In4AlP4Sb (R3m), +1% uniaxial strain along [0001], other dimensions held; HSE; computed energy band gap: 0.00 eV
W3Cu2Al4 (C2/m); GGA-PBEsol; V/N: 14.2 Å³/atom